compound; system; method; remark; lg(r_net / s⁻¹) per site, competing pathways excluded, T = 150 °C; lg(r_net / s⁻¹) per site, competing pathways excluded, T = 250 °C; lg(r_net / s⁻¹) per site, competing pathways excluded, T = 350 °C
methylated amorphous SiO2 as a model for SiOCH, with 2.8 Si–CH3 nm⁻² and 1.4 OH nm⁻²; "reaction O-H* + Hf(NMe2)4 → O-Hf(NMe2)3* + HNMe2 (Hf(NMe2)4 = tetrakis(dimethylamido)hafnium) at a full inhibitor layer of acetic acid (bound by AcOH + OH* → C2H3O2* + H2O; 0.7 per nm²), 1.45 nm² cell, gas at 10 Pa"; transition-state theory on optB88-vdW//r²SCAN+rVV10; "not checked against measurements; from a constrained structure, not a true saddle; one patch of a glass that a learned potential made; the slab may have a lower form; the top may be a constrained point on the way into the layer; with estimated vibrations"; 0.1; -1.0; -1.7
bare (0001) face of ruthenium; "reaction Hf(NMe2)4 → C8H23HfN4* + H* (by C-H scission; Hf(NMe2)4 = tetrakis(dimethylamido)hafnium) at a full inhibitor layer of HCOOH (bound by HCOOH → CHO2* + ½ H2; 7.6 per nm²), 1.57 nm² cell, gas at 10 Pa"; transition-state theory on r²SCAN+rVV10; "not checked against measurements; assumes that the H is carried off; the inhibitors move aside, over an unknown barrier; with estimated vibrations"; -6.5; -6.6; -6.6
amorphous Si3N4 surface with 4.3 NH2 nm⁻² and 4.3 NH nm⁻²; "reaction N-H* + HfCp(NMe2)3 → N-Hf(C5H5)(NMe2)2* + HNMe2 (HfCp(NMe2)3 = (cyclopentadienyl)tris(dimethylamido)hafnium) at a full inhibitor layer of benzotriazole (bound by benzotriazole + NH2* → C6H4N3* + NH3; 3.4 per nm²), less one molecule per cell,, 1.16 nm² cell, gas at 10 Pa"; transition-state theory on r²SCAN+rVV10; "not checked against measurements; its edge-sharing tetrahedra may be unusually reactive; one patch of a glass that a learned potential made; the slab has a lower form; with estimated vibrations"; -15.9; -14.1; -12.8
bare (110) face of tungsten; "reaction Hf(OiPr)4 → Hf(OiPr)3* + OiPr* (Hf(OiPr)4 = tetraisopropoxohafnium) at a full inhibitor layer of butanethiol (bound by BuSH → C4H9* + S* + ½ H2; 2.7 per nm²), 1.48 nm² cell, gas at 10 Pa"; transition-state theory on r²SCAN+rVV10; "not checked against measurements; an unconfirmed saddle; the inhibitors move aside, over an unknown barrier; the product can fall back, so it assumes a further step that takes 1 s; with estimated vibrations"; -7.7; -8.7; -10.3